Simulation summary

## Si–O bond cleavage in the low-k organosilicate cluster model Si(CH$_3$)$_2$(OH)–OSiH$_3$ by two HF molecules in aqueous solution, 3 further explicit waters, etchant at 1 mol/L, its parts already together, associative path
ωB97M-V/C-PCM//B3LYP-D4 results
remark: this method missed its lab check
ΔG$_{RC}$ relative to isolated reactants (T = 25 °C): 25.0 kJ mol⁻¹
Gibbs activation energy ΔG‡ of TS1 measured from the separate reactants (4 H transfers with formation of the Si-F bond, 25 °C): 80.5 kJ mol⁻¹
G(adduct intermediate) − G(separated reactants) at 25 °C: 50.1 kJ mol⁻¹
ΔG‡ of TS2 (Si–O scission with 2 H transfers, 25 °C) measured from the separated reactants: 78.8 kJ mol⁻¹
free energy of the product complex with respect to the isolated reactants at 25 °C: 17.8 kJ mol⁻¹

## 3C-SiC (F-43m) with Mg on 6.25% of the Si sites (3.0×10²¹ cm⁻³), periodic array of neutral dopants, at the undoped r2SCAN lattice, no spin-orbit coupling
LAK on r²SCAN geometries results
remark: not checked against measurements; its carriers are neither clearly free nor bound; the valence band edge is ill-defined
calculated ⟨E$_{IB}$⟩ − E$_V$ of the lowest minority-spin gap impurity band: 0.12 eV
calculated bottom of the lowest minority-spin impurity band in the gap, above the valence band edge: -0.06 eV
calculated upper band edge of the lowest minority-channel dopant band within the bandgap, referenced to the VBM: 0.72 eV
electron filling of the lowest-energy minority-spin impurity band in the bandgap: 90 %
percentage of the lowest minority-spin impurity band in the gap residing on Mg: 6 %
lowest minority-spin in-gap IB weight on Mg's neighbors: 52 %

## alpha-aluminum oxide, Al-site Ru ($\mathrm{Ru_{Al}}$), charge +1, spin 1, about C1 symmetry, nucleus: O with 3 Al at 1.89 to 2.06 Å and 1 Ru at 1.98 Å, 1.98 Å from the atom with the most spin
DD-PBE0 on HSE06 geometries results
¹⁷O A$_{iso}$: -2.77 MHz
electron–nuclear dipolar coupling constant T for ¹⁷O (A∥ = A$_{iso}$ + 2T): -3.62 MHz
¹⁷O nuclear quadrupole coupling e²Qq/h: -3.21 MHz
Voronoi atomic spin population ρ: 0.052 electrons

## monoclinic HfO2 (P21/c), S on O's site, charge +4, on the O site with 3 Hf at 2.04 to 2.14 Å, atom: S with 2 O at 1.63 to 1.68 Å and 4 Hf at 2.51 to 3.25 Å, part of the defect
HSE06 ΔSCF on r²SCAN geometries results
remark: such values missed their lab check, which had only other elements; metastable, as the same atoms form a lower defect
S 2p core-level binding energy shift relative to substitutional S on the O site in charge state 0: 6.24 eV